Calculations on the Al_Si-S_O complex in low quartz (silica) (charge state +1, C1 symmetry) with RPBE at r2SCAN's lattice (remark: the structure may be metastable in r2SCAN) yield an average distance between the defect Al atom and 2 neighboring O atoms of 1.703 angstrom.